Calculated properties

Formula, Symmetry, measured, Theory, Calculated smallest direct gap [eV], Mass per unit volume [g/cm3], Formation energy ΔEcp relative to the most competing phases [meV per atom]
ScP3O9, Cc, ScP3O9 (I-43d): density 2.48 g/cm³, r2SCAN0, 8.71, 2.72, 8